Calculated properties

Mn3SiTe4 (space group I-42m) by HSE06 (remark: not the ground state; doubtful: it includes the strain energy of another functional's geometry) -> E_form -0.26 eV atom⁻¹
Sc₄FeCu₃ (space group Pmmm) by MACE-MPA-0 (machine-learned potential) -> E_form -0.23 eV atom⁻¹
TaNi₅ (space group P4/mmm) by PBEsol -> E_form -0.08 eV atom⁻¹
Pt₂PdFe₉ (space group P4/mmm) by r²SCAN (remark: doubtful: it includes the strain energy of another functional's geometry) -> E_form -0.08 eV atom⁻¹